compound	case	functional	remark	energy relative to AbC AcB stacking at 2 V/nm [meV per unit cell]
an antiparallel bilayer of SnS2 midway between AbC AcB and AbC BaC stacking	sites lettered from the bottom, anions in capitals, in an applied vertical field D/ε0, positive upward, atoms held fixed	DFT (LDA)	not checked against measurements	22.42